DFT results

La-Rh-Ga compound La2RhGa3 in Fmmm by r²SCAN => colour parameter L* 72, colour parameter a* 4, color parameter b* -4, C* value in CIELAB color space 5
rock-salt barium oxide in Fm-3m by r2SCAN+rVV10 => B/G 2.08, longitudinal sound velocity v_L 4.63 km s⁻¹, transverse wave speed c_T 2.51 km s⁻¹, Debye-averaged speed of sound 2.80 km s⁻¹, Debye temperature 302 K, minimum lattice thermal conductivity 0.71 W m⁻¹ K⁻¹ [lab value: longitudinal speed of sound = 4.489 km/s (rock salt, 280 K, adiabatic, Hill average of single-crystal constants, ultrasonic pulse), transverse speed of sound = 2.43 km/s (rock salt, polycrystal), Debye temperature = 320 K]
BaCa2ZnF8 in P-1 by r²SCAN => r2SCAN band gap without spin-orbit coupling 5.78 eV
Ba2SnSb2 in Cmc21 by r2SCAN+SOC => spin splitting ΔE_VB 26 meV, CB spin splitting 3 meV
NiPSe in P21/c by r²SCAN => number of electrons in occupied 3d states per Ni atom 8.7, occupied Ni 3d band center relative to the Fermi level -2.98 eV, number of electrons in occupied 3p states per P atom 3.4, occupied P 3p band center relative to the Fermi level -4.48 eV, number of electrons in occupied 4p states per Se atom 4.3, occupied Se 4p band center relative to the Fermi level -4.54 eV
lithium cadmium zinc fluoride (LiCdZn2F8) in C2/m by r²SCAN => average net Bader charge per Li atom 0.93 e, average net Bader charge per Cd atom 1.57 e, average net Bader charge per Zn atom 1.63 e, average net Bader charge per F atom -0.72 e
MoN (molybdenum mononitride) in P63/mmc by r²SCAN => real part of the dielectric constant at a wavelength of 633 nm -12, imaginary part of the dielectric function at 633 nm 16
nickel manganese telluride (NiMn2Te4) in C2/m by r²SCAN => E_f -0.36 eV atom⁻¹
Mg-Fe-Ga compound MgFe6Ga6 in Immm by r²SCAN => resistivity–mean free path product along the worst axis 28.7 ×10⁻¹⁶ Ω m²
barium copper scandium telluride (BaCuScTe3) in Cmcm by r2SCAN+SOC => spin splitting ΔE_VB 0.00 meV, linear spin-splitting coefficient for holes 0.00 eV Å, CB spin splitting 0.00 meV, conduction-band spin-splitting coefficient α 0.00 eV Å
Y-Zn compound Y8Zn in I4/mmm by r²SCAN => interstitial electron count per f.u. 0.77
Nd-Mg-Ag compound NdMg2Ag in Fm-3m by r²SCAN => bulk modulus B 50 GPa